Calculated properties

Q: What does DFT (r2SCAN) give for SrNi2Cu (space group R-3m, #166)?
A: The shortest Ni–Cu bond length is 2.38 Å and the shortest Sr–Ni bond length is 2.79 Å.